Formula & Symmetry & Case & Method & Remark & Result \\
\hline
single O vacancy near where Al₂O₃ meets the As-terminated (001) face of In₀.₅Ga₀.₅As & - & 1.8 Å into the amorphous Al2O3 from interface 1, the upper As-terminated (001) face of In0.5Ga0.5As against Al2O3, total charge 0, reaction: the O vacancy + H2 → 2 H on its cations & HISS & one path at one site in one model; an end point may not be fully relaxed; not checked against measurements & energy of the transition state relative to the neutral site alone and H2 in the gas 0.76 eV; energy of the final state relative to the neutral site alone and H2 in the gas -1.17 eV \\
β-gallium sesquioxide & C2/m, #12 & As substituting for Ga, charge +1, spin 1/2, on the Ga site with 4 O at a mean 1.84 Å, about Cs symmetry, nucleus: Ga with 6 O at 1.91 to 2.10 Å, 3.52 Å from the atom with the most spin, mean of 2 alike & DD-PBE0 on HSE06 geometries & this charge is never the stable one & quadrupole coupling eQVzz/h of ⁶⁹Ga 12.4 MHz; net spin on the atom (in its Voronoi cell) 0.004 electrons \\
a-GaZnO (Ga:Zn = 1:1) & - & H atom (neighbours Ga at 1.61 Å (which has 4 O), Ga at 2.03 Å (3 O); nearest O at 2.47 and 2.53 Å; H at 2.19 Å) at an O vacancy holding two H (charge 0; as two H on metals; the missing O was bonded to 2 Ga and 1 Zn; nearest metals Ga at 1.8 Å, Ga at 1.9 Å, Zn at 2.4 Å, Zn at 2.6 Å and Ga at 3.4 Å) & LAK on r2SCAN geometries & such values missed their lab check, which had only other elements; a learned potential made the glass; includes a lasting rearrangement of the glass & quadrupole coupling C_Q of ²H 0.083 MHz; field-gradient asymmetry η 0.15 \\
tetragonal strontium titanium trioxide & I4/mcm, #140 & Os substituting for Ti, charge +1, spin 3/2, about C1 symmetry, nucleus: Ti with 6 O at 1.87 to 2.04 Å, 3.93 Å from the atom with the most spin, mean of 3 alike & r2SCAN on HSE06 geometries & hardly checked against measurements for such a metal; some of the distortion may be the host's own; in a test radical the isotropic part was over 25% off the all-electron value & isotropic ⁴⁷Ti hyperfine coupling a 0.67 MHz; axial ⁴⁷Ti hyperfine coupling b (A∥ = a + 2b) -0.08 MHz \\
the reaction cyclo[CH2CH2CHCHCHCHCHCH]* → cyclo[CH2CHCHCHCHCHCHCH]* + H* on Al/Cu-terminated η2-CuAl(001) (axes b < c < a) & - & - & r2SCAN+rVV10//rev-vdW-DF2 & the same calculation in rev-vdW-DF2 missed its lab check & activation barrier from the adsorbed reactant 1.29 eV; energy of the transition state relative to the gas-phase reactant -1.52 eV \\
Si0.5Ge0.5(100)-(2×1), with one Cl on each dimer atom & - & surface Si atom (bonded to Si and 2 Ge, and to C of the adsorbate; 2.0 Å below the adsorbate-free surface's top heavy atom) beside reacted AlMe3 (split into C2H6AlCl (with Cl from the slab, on Cl) and CH3 (on Si)), coverage 0.82 per nm² & r2SCAN+rVV10 & one random arrangement of the alloy; other products may be lower & bond length Si-Si 2.36 Å; shortest bond length Si-Ge 2.40 Å; longest bond length Si-Ge 2.46 Å; bond length Si-C (to the adsorbate) 1.86 Å \\
Ge–N bond-breaking step in wet etching of surface-oxidized germanium nitride by aqueous HF with H₃O⁺ (GeF₃-NH₂ cluster) & - & associative alternative to the most favorable pathway found, 1 M etchant as a preformed complex, 3 added explicit waters & PBE0-D3(BJ)/SMD//B3LYP-D4 & this method missed its lab check; rough, as a constrained structure stands in for a saddle & Gibbs energy barrier at 25 °C (largest rise from the reactants or any minimum reached first) 98.4 kJ/mol \\
α-cristobalite SiO₂(101) slab with single (Q3) silanols at a coverage of 4.9 nm⁻² & - & Cl atom (bonded to Ta; Cl-Ta 2.25 Å) of intact adsorbed TaCl5, adsorption density 0.61 nm⁻² & HSE06 ΔSCF on r2SCAN+rVV10 geometries & not checked against measurements & core-level Cl 2p3/2 binding-energy shift (relative to Cl bonded to Ta in gaseous TaCl5, a mean over 5 such atoms) -0.64 eV \\
a Si vacancy near the interface of Si3N4 on Si(001) & - & 3.8 Å into the Si from interface 1 & HISS & one site in one model; the defect moves or rebonds away from this site; includes a wider rearrangement of the stack; the carrier is trapped on other atoms nearby; the same calculation in HSE06 missed its lab check & transition level above valence band of Si (+2/0) 0.16 eV \\
abstraction reaction IrH(CO)₄ + Cl → Ir(CO)₄ + HCl in the gas phase & - & - & r2SCAN-D4//ωB97X-D3(BJ) & the same calculation in ωB97M-V missed its lab check on activation energies; strong spin-orbit coupling is left out & activation enthalpy at 298 K (from separated reactants, doublet path) -67.6 kJ/mol \\
a-In–Ga–Zn–O with cation ratio In:Ga:Zn = 1:4:1 & - & Ga atom (neighbours O at 1.83, 1.83, 1.86 and 1.87 Å; nearest metal In at 2.97 Å; 3.98 Å from the defect) at an O vacancy holding one H (charge 0; as H on metal; the missing O was bonded to 1 In and 2 Ga; nearest metals Ga at 1.7 Å, In at 2.2 Å, Ga at 2.9 Å, Ga at 3.2 Å and Ga at 3.6 Å) & r²SCAN & not checked against measurements; a learned potential made the glass; it may ionize in a larger cell; this method's Ga and In couplings were 30 to 70% too small in two measured radicals; the isotropic part lacks core polarization; this form is never the stable one in HSE06 & isotropic ⁶⁹Ga hyperfine coupling 127 MHz; principal ⁶⁹Ga hyperfine value (smallest in size) 124 MHz; principal ⁶⁹Ga hyperfine value (middle in size) 124 MHz; principal ⁶⁹Ga hyperfine value (largest in size) 132 MHz \\
beta-Si3N4 & P63/m & interstitial Ta, net spin 2 μB at charge +1 and 1 μB at charge 0 & HISS & this method missed its lab check & transition level above valence band (+1/0) 4.47 eV; transition level below conduction band (+1/0) 2.16 eV \\
Al & Fm-3m & randomly placed Sn atoms on Al sites, 5.8 per 100 lattice sites, atoms at rest, averaged over directions & LDA + Kubo-Greenwood on PBEsol geometries & - & residual resistivity 2.1 μΩ cm; residual resistivity per defect concentration 0.36 μΩ cm per % of sites \\
transition state of the gas-phase silylation Rh(hfac)(CO)2 + SiH2Cl2 → Rh(SiHCl2)(CO)2 + Hhfac & - & singlet path, step 1 of 2; Hhfac: hexafluoroacetylacetone (enol), hfac: hexafluoroacetylacetonate & ωB97X-D3(BJ) & - & magnitude of the imaginary frequency 115 cm-1; Rh-H distance (additional bond between the two reactants) 1.82 Å; Rh-H Mayer bond order (additional bond between the two reactants) 0.36; total Hirshfeld charge on the first reactant's atoms 0.07 e \\
Ru (elemental ruthenium) & Fm3̄m, #225 & uniaxial deformation normal to the (110) planes, Poisson effect suppressed & GGA-PBEsol & - & true tensile stress (at 1.2% tensile strain) 7.37 GPa; true tensile stress (at 3% tensile strain) 17.0 GPa \\
GaP (gallium monophosphide) & - & Tc substituting for Ga, global-minimum configuration found for each charge state & HSE & not checked against measurements & relaxation volume (charge -1, Fermi level at the valence band top) -2.6 Å³; relaxation volume (charge -1, Fermi level at the conduction band bottom) 0.6 Å³; slope of the formation energy with tensile biaxial strain in the (001) plane (charge -1, Fermi level at the valence band top) 16 meV/%; slope of the formation energy with tensile strain under uniaxial stress along [110] (charge -1, Fermi level at the valence band top, minimum over orientations) -8 meV/%; slope of the formation energy with tensile strain under uniaxial stress along [110] (charge -1, Fermi level at the valence band top, maximum over orientations) 24 meV/% \\
H_i defect in amorphous Ga-Sn-Zn oxide, cation ratio Ga:Sn:Zn = 1:2:4 & - & site-averaged & r²SCAN & a learned potential made the glass; not checked against measurements; the RPA puts such levels lower in energy & transition level below conduction band (+1/-1) -0.58 eV; transition level below conduction band (+1/-1, after any downhill hop at each charge) -0.58 eV; transition level below conduction band (+1/-1, counting only the hydride at -1) -1.06 eV \\
F/Si(100) at a coverage of 13.5 atoms/nm² (starting from the clean p(2×2) buckled-dimer surface) & - & one impact of a neutral 15 eV Ar atom, incident along the normal, aimed at a point 0.1 Å from the highest atom, which is F, on a line that passes 0.10 Å from F 1.0 Å above the top and 1.01 Å from Si 0.2 Å below the top, slab at 0 K & r²SCAN & not checked against measurements; one trajectory, not a mean & lasting energy change (of the relaxed slab and whatever left it, at rest, over the untouched slab and the free projectile) 3.63 eV \\
aqueous cleavage of the Ge-O bond of Ge(GeH3)3-OH (a cluster model of germanium) by OH⁻ & - & 3 additional explicit water molecules, 1 M etchant, associative mechanism & B3LYP-D4/C-PCM & this method missed its lab check; rough, as its top isn't a saddle & Gibbs energy rise at 25 °C (between the two points that set ωB97M-V's barrier) 46.5 kJ/mol \\
(011̄2) InF₃ & - & reaction In(SCH3)2* + F* + CH3SH(g) → In(SCH3)3* + HF(g) at a top In atom (originally bonded to 6 F), 1.17 nm² surface cell & RPBE//r2SCAN+rVV10 & not checked against measurements; a state may be metastable & reaction energy of the ligand's uptake 0.74 eV \\
dissociation step AlH₂(N(CH₃)₃)(ad) → AlH₂(ad) + N(CH₃)₃(ad) on the Al-terminated Ni₂Al₃(101̄1) slab & - & - & optB88-vdW//rev-vdW-DF2 & the same calculation in rev-vdW-DF2 missed its lab check; only an estimate, as no saddle converged & activation barrier from the adsorbed reactant 0.66 eV \\
ferroelectric LiNbO3 & R3c & Ir on Li's site & r²SCAN & the spin is unsure & unpaired electrons (charge +6) 2; unpaired electrons (charge +5) 3; unpaired electrons (charge +4) 2; unpaired electrons (charge +3) 1; unpaired electrons (charge +2) 0.0; unpaired electrons (charge -2) 0.0 \\
ZnO (zinc monoxide) & - & Au substituting for Zn, N↑ − N↓ equivalent to 1 μB at q = +2 and 0 μB at q = +1 & DD-r2SCAN & such values missed their lab check & relaxation energy (charge +2, from the geometry of charge +1) 0.64 eV; Huang Rhys factor (charge +2, from the geometry of charge +1) 19; effective phonon energy (charge +2, along the +2/+1 configuration coordinate) 26 meV; relaxation energy (charge +1, from the geometry of charge +2) 0.72 eV; Huang Rhys factor (charge +1, from the geometry of charge +2) 20; effective phonon energy (charge +1, along the +2/+1 configuration coordinate) 31 meV \\
an O vacancy with added H near the interface of Si4O5N2 on Si(001) & - & 0.6 Å into the amorphous Si4O5N2 from interface 1 & HSE & one site in one model; shallow levels aren't counted & stable charge with the Fermi level at the VBM of Si 1 e; stable charge with the Fermi level at the CBM of Si -1 e \\
monoclinic hafnium(IV) oxide & - & Ca–N defect pair (Ca_Hf–N_O), charge 0, spin 1/2, on the O site with 3 Hf at a mean 2.08 Å, about C1 symmetry, nucleus: Hf with 6 O at 2.05 to 2.25 Å and 1 N at 2.40 Å, 2.4 Å from the atom with the most spin & HSE & the isotropic part lacks core polarization & isotropic ¹⁷⁷Hf hyperfine coupling a -9.85 MHz; axial ¹⁷⁷Hf hyperfine coupling b (A∥ = a + 2b) 1.46 MHz \\
a-InZnO (In:Zn = 1:2) & - & Zn atom (bonded to 4 O; 3.22 Å from the defect) at an O vacancy with one H 3.9 Å away (charge -1; as H on metal; the missing O was bonded to 1 In and 3 Zn; the metals nearest to the vacant site are In at 1.7 Å, Zn at 1.8 Å, In at 2.4 Å, In at 2.5 Å and Zn at 3.2 Å) & r²SCAN & not checked against measurements; a learned potential made the glass; it may ionize in a larger cell; metals trap two of the electrons, and in HSE06 such forms are almost never as stable as charge +1; includes a lasting rearrangement of the glass; without the cell's charged background, about 0.2 eV higher per unit of positive charge; with the core hole its sign may differ & initial-state Zn 1s binding-energy shift (relative to its element's mean in the defect-free film) -0.34 eV; initial-state Zn 1s binding-energy shift (relative to the same atom without the defect) -0.10 eV \\
Ru(GeCl₃)₂(CO)₄ as a crystalline solid & - & molecular solid, space group: P21/c, formula units per primitive cell: 2 & r2SCAN+rVV10//rev-vdW-DF2 & the same calculation in rev-vdW-DF2 missed its lab check on differences between like compounds & static sublimation energy (no vibrations) 124.2 kJ/mol; sublimation enthalpy at 298 K 118.4 kJ/mol \\
TiO₂ (rutile, P4₂/mnm, clean (110) surface) & - & reaction Ti* + 4 CH3SH(g) → Ti vacancy holding 4 H + Ti(SCH3)4(g) at a top Ti atom (originally bonded to 5 O), 1.15 nm² surface cell & ωB97M-V//r2SCAN+rVV10 & r2SCAN+rVV10 missed its lab check on which materials etch; sensitive to the slab's thickness & overall reaction energy per atom removed 0.85 eV \\
a-GaZnO (Ga:Zn = 1:5) & - & O atom (bonded to 1 Ga and 3 Zn; 3.87 Å from the defect) at an O vacancy (charge 0; the missing O was bonded to 1 Ga and 3 Zn; nearest metals Ga at 1.5 Å, Zn at 1.6 Å, Zn at 2.7 Å, Zn at 2.8 Å and Zn at 3.1 Å) & r²SCAN & such values missed their lab check; a learned potential made the glass & quadrupole coupling C_Q of ¹⁷O 2.82 MHz; field-gradient asymmetry η 0.88 \\
IrO₂ (iridium(IV) oxide) & P4₂/mnm, #136 & Na substituting for Ir, Δμ_i ≤ 0 and vacancy E_f ≥ 0 as the only bounds on the rich limits, no limits from other compounds & r²SCAN & not checked against measurements & solution energy (Ir-rich, Na from bulk Na) 0.18 eV; solution energy (O-rich, Na from bulk Na) -2.68 eV \\
gaseous FeOF & - & name: fluorooxoiron & binary-encounter-Bethe (BEB) theory on Hartree-Fock orbitals with an ωB97M-V threshold & not checked against measurements; its ionization threshold is unsure; a ground state's spin is unsure & total electron-impact ionization cross section at 12 eV 0.109 Å²; total electron-impact ionization cross section at 15 eV 0.599 Å²; total electron-impact ionization cross section at 20 eV 1.54 Å²; total electron-impact ionization cross section at 30 eV 3.13 Å²; total electron-impact ionization cross section at 50 eV 4.76 Å²; total electron-impact ionization cross section at 70 eV 5.38 Å² \\
α-Al2O3 & R-3c & Cl on O's site next to Y on Al's site, charge +2, spin 1/2, about C1 symmetry, nucleus: O with 4 Al at 1.87 to 2.01 Å, 2.47 Å from the atom with the most spin & r2SCAN on HSE06 geometries & in a test radical the isotropic part was over 25% off the all-electron value & isotropic ¹⁷O hyperfine coupling a -17.4 MHz; axial ¹⁷O hyperfine coupling b (A∥ = a + 2b) -19.4 MHz \\